DFT results

When gaseous IrH(NH2)Cp is calculated with ωB97X-D3(BJ), the electric dipole moment is 2.24 D.
We ran rev-vdW-DF2 on gaseous Al(C9H15N2)2(Me) (C9H15N2 has SMILES CC(C)(C)NCc1ccc[n-]1) (from the crystal with space group P21/c, 8 formula units per primitive cell) and found that its electric dipole moment is 5.10 D, its Al-N bond length (avg.) is 1.919 Å and its Al-C bond length (avg.) is 1.961 Å.
When gaseous triplet Pt(PH2)F5 is calculated with ωB97X-D3(BJ) (remark: a species has a lower, rearranged form; a species is a high-lying triplet, not what would really form), the electric dipole moment is 8.69 D.
When gaseous RhH(C2H4)2(acac)Br (acac: acetylacetonate) is calculated with ωB97X-D3(BJ), the electric dipole moment is 5.96 D.
When gaseous Hf(N(CH3)2)3(SiHCl2) is calculated with ωB97X-D3(BJ), the electric dipole moment is 5.49 D.
When gaseous RhH(C2H4)2(acac)(PH2) (acac: acetylacetonate) is calculated with ωB97X-D3(BJ), the electric dipole moment is 2.94 D.
We ran ωB97X-D3(BJ) on gaseous W(NH2)Br4 and found that its electric dipole moment is 2.20 D.
When gaseous In(CH3)(NH2)2 is calculated with ωB97X-D3(BJ), the electric dipole moment is 1.33 D.
We ran rev-vdW-DF2 on gaseous C20H44Cl2N4Si2 (SMILES CC(C)(C)N1CCN(C(C)(C)C)[Si]1(Cl)[Si]1(Cl)N(C(C)(C)C)CCN1C(C)(C)C) (from the crystal with space group P21/c, 4 formula units per primitive cell) and found that its electric dipole moment is 2.14 D, its Si-Cl bond length (avg.) is 2.128 Å, its Si-N bond length (avg.) is 1.733 Å and its mean Si-Si bond length is 2.417 Å.
When gaseous V(vinyl)4 (name: tetravinylvanadium) is calculated with ωB97M-V without VV10//ωB97X-D3(BJ), the electric dipole moment is 0.00 D.
When gaseous Mo(CH3CH(CH3)O)Cp(CO)2 is calculated with ωB97X-D3(BJ), the electric dipole moment is 2.92 D.
We ran ωB97M-V without VV10//ωB97X-D3(BJ) on gaseous NbF5(OMe2) (name: (dimethyl ether)pentafluoroniobium) and found that its electric dipole moment is 4.85 D.
We ran rev-vdW-DF2 on gaseous MgC10H23N, the monomer of Mg2(NiPr2)2(tBu)2 (from the crystal with space group P21/c, 4 formula units per primitive cell) and found that its electric dipole moment is 1.10 D.
We ran ωB97X-D3(BJ) on gaseous RuH(CH2CHCH2)2I (remark: a species has a lower, rearranged form) and found that its electric dipole moment is 5.33 D.
When gaseous NbOCp(CO)3 is calculated with ωB97X-D3(BJ), the electric dipole moment is 3.62 D.
We ran ωB97X-D3(BJ) on gaseous RhO(acac)(cod) (acac: acetylacetonate, cod: 1,5-cyclooctadiene) and found that its electric dipole moment is 3.78 D.
We ran ωB97X-D3(BJ) on gaseous RhH(acac)Br(CO) (acac: acetylacetonate) and found that its electric dipole moment is 5.92 D.
We ran ωB97X-D3(BJ) on gaseous RuH(SiH3)(cod)(CO)2 (cod: 1,5-cyclooctadiene) and found that its electric dipole moment is 4.45 D.
We ran ωB97M-V without VV10//ωB97X-D3(BJ) on gaseous ScH(OiPr)2 (name: hydridodiisopropoxoscandium) and found that its electric dipole moment is 3.05 D.
We ran rev-vdW-DF2 on gaseous CdC14H28N2S4, the monomer of Cd2(C7H14NS2)4 (C7H14NS2 has SMILES CC(C)N(C(=S)[S-])C(C)C) (from the crystal with space group P21/c, 2 formula units per primitive cell) and found that its electric dipole moment is 0.07 D and its harmonic frequency of the softest vibrational mode is 13 1/cm.
We ran ωB97X-D3(BJ) on gaseous Pt(CH3)F(CO)2 and found that its electric dipole moment is 3.63 D.
We ran rev-vdW-DF2 on gaseous Ta(C2H6NO)(NMe2)4 (C2H6NO has SMILES CN(C)[O-]) (from the crystal with space group Pca21, 8 formula units per primitive cell) and found that its electric dipole moment is 2.33 D, its Ta-O bond length (avg.) is 2.018 Å and its Ta-N bond length (avg.) is 2.100 Å.
We ran rev-vdW-DF2 on gaseous Hf(C16H34N2O2)2 (C16H34N2O2 has SMILES CN(CCN(C)CC([O-])C(C)(C)C)CC([O-])C(C)(C)C) (from the crystal with space group P-1, 2 formula units per primitive cell, hypothetical packing copied from the Zr analogue, an ordered model of a disordered crystal) and found that its electric dipole moment is 1.62 D, its Hf-O bond length (avg.) is 2.056 Å and its Hf-N bond length (avg.) is 2.627 Å.
When gaseous Ti(N(CH3)2)2(CH3)Cp is calculated with ωB97X-D3(BJ), the electric dipole moment is 1.23 D.
When gaseous Cu((CH3)3CNH)(acac) (acac: acetylacetonate) is calculated with ωB97X-D3(BJ), the electric dipole moment is 0.38 D.
When gaseous W(N(CH3)2)(CH3)5 is calculated with ωB97X-V, the electric dipole moment is 3.01 D.
We ran ωB97X-D3(BJ) on gaseous SiH2(N(CH3)2)(NH2) and found that its electric dipole moment is 0.89 D.
When gaseous RuO(SiF3)F3 is calculated with ωB97X-D3(BJ) (remark: a species has a lower, rearranged form), the electric dipole moment is 2.59 D.
We ran ωB97X-D3(BJ) on gaseous triplet PtH4F2 (remark: a species has a lower, rearranged form; a species is a high-lying triplet, not what would really form) and found that its electric dipole moment is 3.36 D.
We ran ωB97X-V on gaseous Ru(C2H5)(CH3)(CO)2 and found that its electric dipole moment is 2.92 D.
We ran ωB97X-D3(BJ) on gaseous Sc(PH2)Br2 and found that its electric dipole moment is 0.71 D.
When gaseous Zr(C6H6NO)2(OtBu)2 (C6H6NO has SMILES [O-]Cc1ccccn1) (from the crystal with space group P21/c, 8 formula units per primitive cell, hypothetical packing copied from the Ti analogue) is calculated with rev-vdW-DF2, the electric dipole moment is 6.76 D, the Zr-O bond length (avg.) is 2.010 Å and the Zr-N bond length (avg.) is 2.426 Å.